DFT results

Crystal, Space group, Case, Functional, E_form [eV per atom], experiment
Cs5BiNbO3, Cmc21, -, r²SCAN+rVV10, -1.58, -
rhombohedral SnAlNaP₂, R3m, -, r²SCAN+rVV10, -0.51, -
orthorhombic Mo₂W₄AcN₉, Cmcm, -, DFT (r2SCAN), -0.79, -
Fe2Zn, C2/m, -, DFT (r2SCAN), 0.00, -
orthorhombic Rb₂Te₃, Cmc2₁, -, r²SCAN+rVV10, -0.87, -
Ni29Ir2O32, C2/m, -, r²SCAN+U, -1.15, -
triclinic iron titanium trioxide, P1̄, -, r²SCAN+U, -2.59, FeTiO3 (R-3): formation enthalpy -1246.4 kJ/mol (298 K)
trigonal lanthanum orthotellurate, P321, -, DFT (r2SCAN), -2.71, -
Cu5CdSi8O20(OH)4, P1, -, r²SCAN+U+rVV10, -2.16, -
La2Si3, Cmcm, -, DFT (r2SCAN), -0.75, -
orthorhombic Hf₄CuS₈, Pmma, -, DFT (r2SCAN), -1.65, -
trigonal Hf₂ScTlS₆, P3̄1m, -, DFT (r2SCAN), -1.74, -
Ba2SrLa5Ga12, Pmm2, -, r²SCAN+rVV10, -0.68, -
orthorhombic Cs₂GeCl₄, Pnma, without spin polarization, r²SCAN+rVV10, -1.80, -
rhombohedral Ta₈Ir₈Sr₁₅NaO₄₈, R3, -, DFT (r2SCAN), -2.64, -
tetragonal ZrBa₂Se₄, P4₂/ncm, -, DFT (r2SCAN), -2.05, -